* CaZnGe [P6₃/mmc], (112̄0) surface plane, 8.5 Å film: DFT-r2SCAN ionization potential 3.67 eV
* Pd3PtGe2 [C2/c]: BLYP density of states within about 0.4 eV of the Fermi level 0.201 states/eV per atom
* TiInSn [P2₁/m]: DFT-r2SCAN lattice constant a 4.080 Å, lattice constant b 4.100 Å, lattice constant c 7.711 Å, density 7.510 g/cm³, mean distance to the nearest neighbour 2.899 Å, mean distance from In to its 12 nearest neighbours 3.132 Å
* Ba5P4 [Cmce], (001) surface, 4.2 Å film: DFT-r2SCAN ionization potential 1.79 eV
* Ta₂Nb₉ [C2/m], (001) surface plane, 12.4 Å film: DFT-PBEsol work function 3.94 eV
* Bi₂Se₂Te [R3m], two-dimensional structure, 2 layers: rVV10 (remark: doubtful) electron affinity 4.76 eV
* W2V2S5Te3 [Pm], neutral W vacancy (4-fold site), 24-atom cell: DFT (LDA) density of states within about 0.4 eV of the Fermi level 0.570 states/eV per atom
* BaSc₂Pt₂ [I4/mmm]: r2SCAN+SOC density of states within about 0.4 eV of the Fermi level 0.733 states/eV per atom